With r2SCAN meta-GGA, we obtain for 121Sb Mössbauer spectroscopy of RuNiSbO6 in P-31c, #163 a δ(Sb) relative to InSb of 7.05 mm/s, a Sb quadrupole interaction eQV_zz of -2.41 mm/s, a principal component of the electric field gradient at the antimony site of 5.49 ×10²¹ V/m² and an electric field gradient asymmetry η at the antimony nucleus of 0.25.

With r2SCAN meta-GGA, we obtain for 121Sb Mössbauer spectroscopy of SnPdSb in F-43m, #216 a δ(Sb) relative to InSb of -2.14 mm/s and a Sb quadrupole interaction eQV_zz of 0.00 mm/s.

Calculations on 121Sb Mössbauer spectroscopy of PdLi2Sb in F-43m, #216 with r2SCAN meta-GGA yield a δ(Sb) relative to InSb of 1.77 mm/s and a Sb quadrupole interaction eQV_zz of 0.00 mm/s.

Calculations on 121Sb Mössbauer spectroscopy of Li6RbSbO6 in R-3m, #166 with r2SCAN meta-GGA yield a δ(Sb) relative to InSb of 7.76 mm/s, a Sb quadrupole interaction eQV_zz of -1.33 mm/s, a principal component of the electric field gradient at the antimony site of 3.04 ×10²¹ V/m² and an electric field gradient asymmetry η at the antimony nucleus of 0.00.

Calculations on 121Sb Mössbauer spectroscopy of Ni2Ag2SbO6 in C2/m, #12 with r2SCAN meta-GGA yield a δ(Sb) relative to InSb of 6.80 mm/s, a Sb quadrupole interaction eQV_zz of 4.77 mm/s, a principal component of the electric field gradient at the antimony site of -10.9 ×10²¹ V/m² and an electric field gradient asymmetry η at the antimony nucleus of 0.61.

Calculations on 121Sb Mössbauer spectroscopy of Na2CsSbCl6 in R3, #146 with r2SCAN+rVV10 yield a δ(Sb) relative to InSb of -10.12 mm/s, a Sb quadrupole interaction eQV_zz of 1.99 mm/s, a principal component of the electric field gradient at the antimony site of -4.53 ×10²¹ V/m² and an electric field gradient asymmetry η at the antimony nucleus of 0.00.

With r2SCAN meta-GGA, we obtain for the 121Sb Mössbauer spectrum of Ti4SbAsN2 in P-6m2 a δ(Sb) relative to InSb of 0.26 mm/s, a Sb quadrupole interaction eQV_zz of 8.99 mm/s, a principal component of the electric field gradient at the antimony site of -20.5 ×10²¹ V/m² and an electric field gradient asymmetry η at the antimony nucleus of 0.00.

Calculations on 121Sb Mössbauer spectroscopy of AlNb5Sb2 in I4/mcm, #140 with r2SCAN meta-GGA yield a δ(Sb) relative to InSb of 2.64 mm/s, a Sb quadrupole interaction eQV_zz of -6.44 mm/s, a principal component of the electric field gradient at the antimony site of 14.7 ×10²¹ V/m² and an electric field gradient asymmetry η at the antimony nucleus of 0.38.

With r2SCAN meta-GGA, we obtain for 121Sb Mössbauer spectroscopy of RuNiZr2Sb2 in I-42d, #122 a δ(Sb) relative to InSb of 2.59 mm/s, a Sb quadrupole interaction eQV_zz of 2.88 mm/s, a principal component of the electric field gradient at the antimony site of -6.57 ×10²¹ V/m² and an electric field gradient asymmetry η at the antimony nucleus of 0.95.

With r2SCAN+rVV10, we obtain for 121Sb Mössbauer spectroscopy of Tl2SbF5 in Cmcm, #63 a δ(Sb) relative to InSb of -4.84 mm/s, a Sb quadrupole interaction eQV_zz of 12.94 mm/s, a principal component of the electric field gradient at the antimony site of -29.5 ×10²¹ V/m² and an electric field gradient asymmetry η at the antimony nucleus of 0.05.

Calculations on 121Sb Mössbauer spectroscopy of Sb in Cmce, #64 with r2SCAN+rVV10 yield a δ(Sb) relative to InSb of -2.52 mm/s, a Sb quadrupole interaction eQV_zz of 5.89 mm/s, a principal component of the electric field gradient at the antimony site of -13.4 ×10²¹ V/m² and an electric field gradient asymmetry η at the antimony nucleus of 0.00.

With r2SCAN meta-GGA, we obtain for 121Sb Mössbauer spectroscopy of TiYSbO6 in P-31c, #163 a δ(Sb) relative to InSb of 8.28 mm/s, a Sb quadrupole interaction eQV_zz of -1.16 mm/s, a principal component of the electric field gradient at the antimony site of 2.64 ×10²¹ V/m² and an electric field gradient asymmetry η at the antimony nucleus of 0.00.